DFT results

* Cr3N2 (space group R-3c, #167): r2SCAN maximum ρλ over the transport axes 30.4 ×10⁻¹⁶ Ω m², degree of transport spin polarisation 32 %
* Cd2AsCl2 (space group P2_1/c, #14): r²SCAN+rVV10 elastic stiffness constant C11 73.3 GPa, elastic stiffness constant C12 27.3 GPa, elastic stiffness constant C13 34.2 GPa, elastic stiffness constant C22 63.1 GPa, elastic stiffness constant C23 31.5 GPa, elastic stiffness constant C33 46.5 GPa
* Zr2TiNi2Pd2As4 (space group Pm, #6): r2SCAN Zr 4d PDOS at EF (states/eV/Zr atom) 0.27, Ti 3d PDOS at EF (states/eV/Ti atom) 0.41, Ni 3d PDOS at EF (states/eV/Ni atom) 0.19, Pd 4d PDOS at EF (states/eV/Pd atom) 0.072, As 4s PDOS at EF (states/eV/As atom) 0.004, As 4p PDOS at EF (states/eV/As atom) 0.066
* Rb2K2CdSb2 (space group R-3m, #166): r²SCAN+rVV10 distance between the nearest cadmium and antimony atoms 2.65 Å, distance between the nearest potassium and antimony atoms 3.67 Å, distance between the nearest rubidium and antimony atoms 3.67 Å
* Y4Mg3Bi (space group R-3m, #166): r2SCAN reflection dip wavelength λ_dip 480 nm, R_min at the reflectivity dip 50 %
* GdTeAt (space group Pmmn): r²SCAN+rVV10 shifted to the HSE06 gap refractive index n (λ → ∞) 2.58, clamped-ion dielectric permittivity ε(∞) 6.64, RI at 589 nm 2.95, static electronic birefringence 0.178, refractive-index anisotropy at 589 nm 0.398, direct-transition absorption onset at α = 1 × 10⁴ cm⁻¹ 2.39 eV
* C10H12MoO2S4 (space group P-1, #2): r²SCAN + SOC valence-band spin splitting 0.00 meV, k-linear spin-splitting coefficient of the valence band 0.00 eV Å, conduction band spin-splitting energy 0.00 meV, spin-splitting parameter α of the conduction band 0.00 eV Å
* C9H17NO3 (space group P2_1, #4): r²SCAN + SOC r²SCAN energy gap with spin-orbit interaction 5.38 eV
* Zr3Ir2PdZn3 (space group P-62m, #189): r2SCAN computed energy band gap 0.00 eV
* LiLa2PuS5 (space group Cmc2_1, #36): r²SCAN shifted to the HSE06 gap refractive index along the a axis at 589 nm 2.90, real part of the refractive index for E ∥ b at 589 nm 2.72, nc(589 nm) 2.61
* AcAg2BS4 (space group I222, #23): r2SCAN electron effective mass along c 0.41 mₑ, electron effective mass along a 0.67 mₑ, electron effective mass along the b axis 0.77 mₑ
* NpOCl (space group R-3m, #166): r²SCAN+rVV10 magnetization M 0.00 μB per atom